orthorhombic TiSi₃O₈ [C222] by DFT (r2SCAN) (remark: doubtful: it includes the strain energy of another functional's geometry) => ΔH_mix relative to TiO₂ (I41/amd) and SiO₂ (I41/amd) 57.09 meV per atom
orthorhombic Ti₃SiO₈ [C222] by rigid-ion Morse (force field) => ΔH_mix relative to TiO₂ (I41/amd) and SiO₂ (I41/amd) 32.92 meV per atom